Calculated properties

Q: What does DFT-r2SCAN give for Hf0.5Zr0.5O2 in the tetragonal P42/nmc structure with Be replacing 3.12% of the cations, charge-balanced by vacancies on 1.56% of the O sites (clamped to the polar phase's (111) plane at +2% biaxial strain, in its own lowest orientation, one quasi-random Zr16Hf15BeO63 cell) (remark: not checked against measurements; the tetragonal cell is distorted, and is tetragonal only on average)?
A: The calculated band gap (counting any defect levels) is 4.5 eV.